Calculated properties

* Mg,W-codoped polar orthorhombic HfO2 (Pca2₁) with 6.25% Mg and 6.25% W on the cation sites, stress-free, one quasi-random Hf28Mg2W2O64 cell, single domain, axis 1 the long one and 3 along the polarization as counted from fluorite: r2SCAN meta-GGA (remark: not checked against measurements) piezoelectric constant d33 -1.8 pm/V, piezoelectric constant d31 -6.8 pm/V, piezoelectric constant d32 -1.3 pm/V, piezoelectric constant d15 -5.1 pm/V, piezoelectric constant d24 6.8 pm/V, piezoelectric constant d33,f of a clamped film (along c) -3.70 pm/V
* polar orthorhombic (Pca21) Hf0.5Zr0.5O2 with Sr on 6.25% of the cation sites and Nb on 12.5% of the cation sites, stress-free, one quasi-random Hf13Zr13Nb4Sr2O64 cell, single domain, axis 1 the long one and 3 along the polarization as counted from fluorite: DFT-LDA (remark: not checked against measurements) piezoelectric constant d33 -1.5 pm/V, piezoelectric constant d31 -1.6 pm/V, piezoelectric constant d32 -4.0 pm/V, piezoelectric constant d15 -0.5 pm/V, piezoelectric constant d24 13.6 pm/V, piezoelectric constant d33,f of a clamped film (along c) -3.30 pm/V
* wurtzite-type GaN with lithium substituted on 4.17% and tantalum on 4.17% of the cation sites, stress-free, one quasi-random Ga44Li2Ta2N48 cell, single domain: HSE06 hybrid DFT (remark: the same calculation in r2SCAN+rVV10 missed its lab check) piezoelectric constant d33 3.2 pm/V, piezoelectric constant d31 -1.5 pm/V, piezoelectric constant d15 -2.8 pm/V, piezoelectric constant d33,f of a clamped film (along c) 2.36 pm/V
* charge-compensated Gd/Ti co-doped polar orthorhombic Hf0.5Zr0.5O2 (Pca2_1) with Gd on 6.25% and Ti on 3.12% of cation sites and vacancies on 1.56% of O sites, stress-free, one quasi-random Zr15Hf14Gd2TiO63 cell, single domain, axis 1 the long one and 3 along the polarization as counted from fluorite: DFT (PBEsol) (remark: not checked against measurements; uncertain, as one strain is very soft; functionals disagree widely) piezoelectric constant d33 -1.6 pm/V
* Ca,Ta-codoped polar orthorhombic Hf0.5Zr0.5O2 (Pca2₁) with 6.25% Ca and 12.5% Ta on the cation sites, stress-free, one quasi-random Hf13Zr13Ta4Ca2O64 cell, single domain, axis 1 the long one and 3 along the polarization as counted from fluorite: r2SCAN+rVV10 (remark: not checked against measurements) piezoelectric constant d33 -2.9 pm/V, piezoelectric constant d31 -3.2 pm/V, piezoelectric constant d32 -2.3 pm/V, piezoelectric constant d15 -2.1 pm/V, piezoelectric constant d24 8.7 pm/V, piezoelectric constant d33,f of a clamped film (along c) -4.61 pm/V
* wurtzite BeO containing 25 at.% zinc relative to total cations, stress-free, one quasi-random Be36Zn12O48 cell, single domain: r2SCAN+rVV10 (remark: not checked against measurements) piezoelectric constant d33 2.3 pm/V, piezoelectric constant d31 -1.3 pm/V, piezoelectric constant d15 -1.9 pm/V, piezoelectric constant d33,f of a clamped film (along c) 1.61 pm/V
* wurtzite ZnS with Mg on 4.17% of the cation sites, stress-free, one quasi-random Zn46Mg2S48 cell, single domain: r2SCAN+rVV10 (remark: not checked against measurements) piezoelectric constant d33 2.5 pm/V, piezoelectric constant d31 -1.6 pm/V, piezoelectric constant d15 -4.8 pm/V, piezoelectric constant d33,f of a clamped film (along c) 1.52 pm/V
* polar orthorhombic (Pca21) HfO2 with Sc on 3.12% of the cation sites and V on 3.12% of the cation sites, stress-free, one quasi-random Hf30ScVO64 cell, single domain, axis 1 the long one and 3 along the polarization as counted from fluorite: HSE06 hybrid DFT (remark: not checked against measurements) piezoelectric constant d33 -1.8 pm/V, piezoelectric constant d31 -7.6 pm/V, piezoelectric constant d32 -1.3 pm/V, piezoelectric constant d15 -8.1 pm/V, piezoelectric constant d24 5.5 pm/V, piezoelectric constant d33,f of a clamped film (along c) -3.80 pm/V